According to r²SCAN, a tetragonal Nb4V12BeSiB8(103) slab (P4/mcc, #124) has a surface energy of 3.1 J/m².

At the r²SCAN level, a (210)-oriented surface of orthorhombic sodium iron oxide (NaFeO2) (Fdd2, #43) (remark: perhaps lowered by a distortion) shows a surface energy of 0.8 J/m².

At the r²SCAN level, a rhombohedral Cd2Cr4TeS7(11-23) slab (R3m, #160) (remark: may be polar) shows a surface energy of 0.8 J/m².

According to r²SCAN, an orthorhombic GeTcO4(021) slab (Pmn21, #31) (remark: perhaps lowered by a distortion) has a surface energy of 1.4 J/m².

According to r²SCAN, a (10-12)-oriented surface of trigonal potassium sodium titanium telluride (KNaTi2Te4) (P-3m1, #164) has a surface energy of 0.3 J/m².

At the GGA-PBEsol level, the (010) surface of Ti3BO (Cmcm) shows a surface energy of 2.2 J/m².

At the r²SCAN level, the (10-12) surface of BaSrRuNbO6 (P63/mmc) shows a surface energy of 1.4 J/m².

At the r²SCAN level, a tetragonal MoB(105) slab shows a surface energy of 3.1 J/m².

At the r²SCAN level, a (01-11)-oriented surface of trigonal strontium aluminum silicide (SrAl2Si2) (P-3m1, #164) shows a surface energy of 0.6 J/m².

At the r²SCAN level, a hexagonal intermetallic ZrTiCrMn3(10-10) slab (P63mc, #186) shows a surface energy of 1.9 J/m².

At the r²SCAN level, a (001)-oriented surface of tetragonal lithium iron cobalt arsenide (Li4Fe3CoAs4) (P-42m, #111) (another cut) shows a surface energy of 1.2 J/m².

According to r²SCAN, a tetragonal intermetallic Ti4MnIn2Al(001) slab (P4/mmm, #123) has a surface energy of 1.8 J/m².

According to r²SCAN, a (211)-oriented surface of tetragonal tantalum niobium manganese phosphide (TaNb4Mn4P4) (I4/m, #87) has a surface energy of 2.1 J/m².

According to r²SCAN, a (110)-oriented surface of tetragonal tungsten silicide (W4Si) (I4/m, #87) has a surface energy of 2.9 J/m².

According to r²SCAN, a hexagonal intermetallic WOs9(10-10) slab (P63/mmc, #194) has a surface energy of 3.5 J/m².

At the r²SCAN level, an orthorhombic intermetallic Ta14NbRh(001) slab (Cmmm, #65) shows a surface energy of 2.5 J/m².

At the r²SCAN level, an orthorhombic LiAgTi2N2S2(013) slab (Pmm2, #25) shows a surface energy of 0.8 J/m².

According to r²SCAN, a (01-11)-oriented surface of trigonal lanthanum technetium oxide (La2Tc3O9) (P-3c1, #165) has a surface energy of 1.4 J/m².

According to r2SCAN+rVV10, a tetragonal SrPb3OSe3(110) slab (P4/mmm, #123) (remark: perhaps lowered by a distortion) has a surface energy of 0.2 J/m².

At the r²SCAN level, the (211) surface of TaNb4Fe4P4 (I4/m) shows a surface energy of 2.2 J/m².

At the r²SCAN level, the (0001) surface of KLiMg2Sb2 (P-3m1) (remark: may be polar) shows a surface energy of 0.6 J/m².

According to r²SCAN, an orthorhombic Be9BO9N(010) slab (Pmm2, #25) has a surface energy of 1.5 J/m².

According to r2SCAN+U, a rhombohedral Ba8Mn3Os4WO24(0001) slab (R-3m, #166) (another cut) (remark: may be polar) has a surface energy of 1.3 J/m².

According to r²SCAN, an orthorhombic intermetallic LiIn3(102) slab (Pnma, #62) has a surface energy of 0.5 J/m².

At the r²SCAN level, a tetragonal intermetallic Co3Ga(001) slab (P4/mmm, #123) shows a surface energy of 1.9 J/m².

According to r2SCAN+rVV10, a (103)-oriented surface of tetragonal copper gallium telluride (Cu3GaTe4) (I-42m, #121) has a surface energy of 0.6 J/m².

According to r2SCAN+rVV10, a (10-17)-oriented surface of rhombohedral indium aluminum telluride (InAlTe2) (R3m, #160) (remark: may be polar) has a surface energy of 0.4 J/m².

According to r²SCAN, the (210) surface of V6RuTl (Pm-3) has a surface energy of 2.4 J/m².

According to r²SCAN, an orthorhombic CoSe2(010) slab has a surface energy of 0.6 J/m².

At the r²SCAN level, the (110) surface of Sr3Nb5O15 (P4/mbm) shows a surface energy of 1.1 J/m².

According to GGA-PBEsol, the (0001) surface of Fe2Pd3CuAl6 (P-3m1) has a surface energy of 1.5 J/m².

At the r²SCAN level, the (0001) surface of Y2Cu2S3 (R-3m) shows a surface energy of 0.3 J/m².